| crystal | system | method | Hirshfeld charge of the Ga atom (as an adatom) [e] | Hirshfeld charge of the Ga atom (in the top layer) [e] |
|---|---|---|---|---|
| clean Si(001)-2×1, with its top layer of Sb | reaction Ga (adatom) + Sb (top layer) → Ga (top layer) + Sb (adatom) (incorporation of an adatom), slab area 2.36 nm² per cell | r2SCAN+rVV10 | 0.12 | 0.07 |